{"compound": "strontium peroxide", "space_group": "C2/c", "system": "-1.5% equibiaxial strain in (001)", "method": "r2SCAN", "longest O bond length in the first coordination shell [Å]": 1.500, "strain along the (001) plane normal [%]": 1.236}
{"compound": "seleninyl fluoride", "space_group": "P1", "system": "at 1 GPa", "method": "rVV10", "longest O bond length in the first coordination shell [Å]": 1.618, "volume change [%]": -6.789}